Simulation summary

crystal; space group; method; remark; mixing energy relative to Ge3Si3N8 and Ge3Sn3N8 in the P-6 structure [meV per atom]
Ge3SnSi2N8; Pm; MACE-MPA-0 (machine-learned potential); doubtful: the cell and its end members may not have kept one structure; 47.11